1. Ta at the Σ7 (0001) twist GB in hcp Ru, one solute atom per 1.33 nm²: GGA-PBEsol (remark: only its sign in r2SCAN was checked against measurements) solute-induced change in the work of separation per solute atom in the Rice-Wang model, lowest-energy site on either fracture surface (negative = embrittling) -0.06 eV
2. C11b WSi2 with P substituted on W sites at the (112)[1-10] symmetric tilt grain boundary, one solute atom per 0.82 nm²: RPBE (remark: not checked against measurements) Rice-Wang change in work of separation per solute atom, solute left in its as-cleaved position (negative if embrittling) -1.94 eV
3. Si substituting for Al at the Σ3 (111)[1-10] symmetric tilt grain boundary in NiAl with the CsCl structure, one solute atom per 0.57 nm²: r²SCAN (remark: not checked against measurements) solute-induced change in the work of separation per solute atom in the Rice-Wang model, lowest-energy site on either fracture surface (negative = embrittling) -0.60 eV, solute-induced change in work of separation, with the solute at its most stable site on either fracture surface -0.17 J m⁻², E_seg^FS (substitutional in bulk NiAl → lowest-energy site on either fracture surface, negative = bound) -0.77 eV
4. Ta solute at the Σ9(221)[1-10] STGB in fcc Cu, one solute atom per 0.77 nm²: RPBE (remark: only its sign in r2SCAN was checked against measurements) Rice-Wang change in work of separation per solute atom, solute left in its as-cleaved position (negative if embrittling) 0.83 eV
5. W segregant at the Ti-terminated Ru(0001)/TiN(111) coincidence interface, one solute atom per 1.01 nm², matched at 16:13 surface cells, rotated by 13.9°, TiN strained by 0.3% and 0.3%: r²SCAN (remark: this method missed its lab check; an idealized interface, with no sites tried inside the TiN; the conductor would break within itself first) effect of solute on work of separation, per solute atom, Rice-Wang (positive = cohesion-enhancing, negative = embrittling), Ru-side fracture surface carrying the solute -0.32 eV, segregation-induced change in ideal work of fracture per unit area, solute ending up on the Ru fracture surface -0.05 J m⁻²
6. interstitial B at the Σ5 (310)[001] symmetric tilt grain boundary in θ-CuAl2, one solute atom per 0.91 nm²: GGA-PBEsol (remark: not checked against measurements) solute-induced change in the work of separation per solute atom in the Rice-Wang model, lowest-energy site on either fracture surface (negative = embrittling) -0.16 eV
7. Mg at the Σ3 (112)[1-10] symmetric tilt grain boundary of bcc Mo, one solute atom per 0.73 nm²: r²SCAN (remark: only its sign was checked against measurements) solute-induced change in the work of separation per solute atom in the Rice-Wang model, lowest-energy site on either fracture surface (negative = embrittling) -1.56 eV, solute-induced change in work of separation, with the solute at its most stable site on either fracture surface -0.34 J m⁻²
8. Cl replacing Al at the coincidence interface between Al3Sc(111) and Ti(0001), one solute atom per 0.87 nm², matched at 1:4 surface cells, rotated by 0°, Ti strained by -1.6% and -1.6%: GGA-PBEsol (remark: the same calculation in r2SCAN missed its lab check; an idealized interface, with no sites tried inside the Ti; the conductor would break within itself first) effect of solute on work of separation, per solute atom, Rice-Wang (positive = cohesion-enhancing, negative = embrittling), Ti-side fracture surface carrying the solute -2.39 eV
9. P substituting for Al at the Σ3 (112)[1-10] symmetric tilt grain boundary in CsCl-type RhAl, one solute atom per 0.87 nm²: r²SCAN (remark: not checked against measurements) solute-induced change in the work of separation per solute atom in the Rice-Wang model, lowest-energy site on either fracture surface (negative = embrittling) -1.73 eV, solute-induced change in work of separation, with the solute at its most stable site on either fracture surface -0.32 J m⁻², E_seg^FS (substitutional in bulk RhAl → lowest-energy site on either fracture surface, negative = bound) -2.67 eV
10. B substituting for Si at the Σ9 (221)[1-10] symmetric tilt grain boundary in fluorite CoSi2, one solute atom per 1.27 nm²: GGA-PBEsol (remark: not checked against measurements) Rice-Wang change in work of separation per solute atom, solute left in its as-cleaved position (negative if embrittling) 0.77 eV
11. Cu at the Σ3 (112)[1-10] symmetric tilt grain boundary in fcc Rh, one solute atom per 0.71 nm²: RPBE (remark: only its sign in r2SCAN was checked against measurements) Rice-Wang change in work of separation per solute atom, solute left in its as-cleaved position (negative if embrittling) -0.24 eV
12. interstitial B at the Σ11 (113)[1-10] symmetric tilt grain boundary in L12 Al3Sc, one solute atom per 1.11 nm²: r²SCAN (remark: not checked against measurements) solute-induced change in the work of separation per solute atom in the Rice-Wang model, lowest-energy site on either fracture surface (negative = embrittling) 0.09 eV, solute-induced change in work of separation, with the solute at its most stable site on either fracture surface 0.01 J m⁻², surface binding energy of the solute with respect to an interstitial site in bulk Al3Sc, most stable site on either fracture surface, negative for binding -1.43 eV
13. aluminum at the coincidence-lattice interface of molybdenum (110) with the (0001) face of β-phase Si3N4, one solute atom per 1.05 nm², matched at 15:2 surface cells, rotated by 19.5°, Si3N4 strained by 3.6% and 1.5%: GGA-PBEsol (remark: the same calculation in r2SCAN missed its lab check; an idealized interface, with no sites tried inside the Si3N4; the fracture surfaces are metastable; includes a transfer of charge that parted faces wouldn't have) change in Griffith work of interfacial separation per solute atom (Rice-Wang, negative if embrittling), solute on the Si3N4 fracture surface -2.50 eV
14. Ru substituting for Ti at the (131) twin boundary in C54 TiSi2, one solute atom per 0.73 nm², with a the shortest axis and c the longest: GGA-PBEsol (remark: not checked against measurements) Rice-Wang change in work of separation per solute atom, solute left in its as-cleaved position (negative if embrittling) -0.45 eV
15. interstitial O at the coincidence interface of tetragonal MoSi2(110) with Ti(0001), one solute atom per 0.71 nm², matched at 4:9 surface cells, rotated by 0.1°, Ti strained by 2.8% and 2.5%: GGA-PBEsol (remark: the same calculation in r2SCAN missed its lab check; an idealized interface, with no sites tried inside the Ti; the conductor would break within itself first) change in Griffith work of interfacial separation per solute atom (Rice-Wang, negative if embrittling), solute on the MoSi2 fracture surface 1.20 eV
16. P-segregated Ru(0001)/TaN(0001) coincidence interface, with TaN in the WC prototype and Ta-terminated, one solute atom per 1.01 nm², matched at 16:13 surface cells, rotated by 13.9°, TaN strained by 2.2% and 2.2%: r²SCAN (remark: this method missed its lab check; an idealized interface, with no sites tried inside the TaN; the host has moments that may be an artifact; the conductor would break within itself first) effect of solute on work of separation, per solute atom, Rice-Wang (positive = cohesion-enhancing, negative = embrittling), Ru-side fracture surface carrying the solute -1.15 eV, segregation-induced change in ideal work of fracture per unit area, solute ending up on the Ru fracture surface -0.18 J m⁻²
17. Cl impurity at a coherent Rh(111)–Ru(0001) interface, one solute atom per 0.75 nm², matched at 1:1 surface cells, rotated by 0°, Ru strained by -0.6% and -0.6%: GGA-PBEsol (remark: the same calculation in r2SCAN missed its lab check; an idealized interface, with no sites tried inside the Ru; the conductor would break within itself first) effect of solute on work of separation, per solute atom, Rice-Wang (positive = cohesion-enhancing, negative = embrittling), Rh-side fracture surface carrying the solute -4.78 eV
18. oxygen interstitial at the coincident-site interface joining RuAl(110) to the Ti-terminated TiN(111) face, one solute atom per 1.64 nm², matched at 13:21 surface cells, rotated by 11.3°, TiN strained by 1.7% and -1.2%: GGA-PBEsol (remark: the same calculation in r2SCAN missed its lab check; an idealized interface, with no sites tried inside the TiN; the conductor would break within itself first) change in Griffith work of interfacial separation per solute atom (Rice-Wang, negative if embrittling), solute on the RuAl fracture surface -0.08 eV
19. sulfur on Al sites in the RuAl(110) / Si-terminated 3C-SiC(111) coincidence interface, one solute atom per 1.64 nm², matched at 13:20 surface cells, rotated by 16.1°, SiC strained by 0.8% and -1.3%: RPBE (remark: the same calculation in r2SCAN missed its lab check; an idealized interface, with no sites tried inside the SiC) change in Griffith work of interfacial separation per solute atom (Rice-Wang, negative if embrittling), solute on the RuAl fracture surface -0.46 eV
20. Cl substituting for Ni at the coincidence interface of NiAl(110) with two sheets of graphene, one solute atom per 1.04 nm², matched at 9:20 surface cells, rotated by 30°, graphene strained by 0.8% and -1.2%: RPBE+D4 (remark: the same calculation in r2SCAN missed its lab check; an idealized interface, with no sites tried inside the graphene) change in Griffith work of interfacial separation per solute atom (Rice-Wang, negative if embrittling), solute on the NiAl fracture surface -0.55 eV
21. Th solute atom at the [1-10]-axis Σ11 symmetric tilt CSL boundary on the (113) plane of fcc Ir, one solute atom per 0.86 nm²: RPBE (remark: only its sign in r2SCAN was checked against measurements) solute-induced change in the work of separation per solute atom in the Rice-Wang model, lowest-energy site on either fracture surface (negative = embrittling) -3.19 eV
22. interstitial O segregated to the (112)[1-10] STGB of C11b-structured MoSi2, one solute atom per 0.82 nm²: GGA-PBEsol (remark: not checked against measurements) solute-induced change in the work of separation per solute atom in the Rice-Wang model, lowest-energy site on either fracture surface (negative = embrittling) -2.89 eV
23. Ti at the Cu(111)/α-quartz SiO2(0001) coincidence interface with O-terminated SiO2, one solute atom per 0.66 nm², matched at 4:1 surface cells, rotated by 0°, SiO2 strained by 2.8% and 2.8%: r²SCAN (remark: this method missed its lab check; an idealized interface, with no sites tried inside the SiO2; the conductor would break within itself first; the bare oxygen-rich face may have a lower form) effect of solute on work of separation, per solute atom, Rice-Wang (positive = cohesion-enhancing, negative = embrittling), Cu-side fracture surface carrying the solute 2.78 eV, segregation-induced change in ideal work of fracture per unit area, solute ending up on the Cu fracture surface 0.67 J m⁻²
24. Al substituting for Ti at the coincidence interface of C54 TiSi2(001) with Ta-terminated WC-type TaN(0001), one solute atom per 1.38 nm², matched at 7:19 surface cells, rotated by 4.2°, TaN strained by -1.2% and -1.8%, with a the shortest axis and c the longest: GGA-PBEsol (remark: the same calculation in r2SCAN missed its lab check; an idealized interface, with no sites tried inside the TaN; the conductor would break within itself first) change in Griffith work of interfacial separation per solute atom (Rice-Wang, negative if embrittling), solute on the TaN fracture surface 0.09 eV